Calculated properties

When a pair made of antisite zinc on the gallium sublattice and antisite zinc on the gallium sublattice (ZnGa–ZnGa) in IGZO (P2/m, monoclinic) (Ga and Zn ordered in rows, charge +1, spin 3/2, about Cs symmetry, nucleus: In with 6 O at 2.15 to 2.23 Å, 6.59 Å from the atom with the most spin) is calculated with r2SCAN on HSE06 geometries, the indium-115 quadrupole coupling constant eQV_zz/h is 173 MHz and the integrated spin magnetization in the atom's Voronoi volume is -0.001 electrons.
We ran r2SCAN on HSE06 geometries on a nitrogen interstitial (N_i) in bixbyite indium oxide (Ia-3, cubic) (charge +1, spin 1, about C1 symmetry, nucleus: In with 6 O at 2.09 to 2.36 Å and 1 N at 2.33 Å, 2.33 Å from the atom with the most spin) and found that its indium-115 quadrupole coupling constant eQV_zz/h is 132 MHz and its integrated spin magnetization in the atom's Voronoi volume is 0.010 electrons.